DFT-HSE06 predicts that Ni<sub>4</sub>PtCoW<sub>6</sub> [Amm2] (-4.5% biaxial strain in the (100) plane) has a V/N of 12.6 Å³/atom.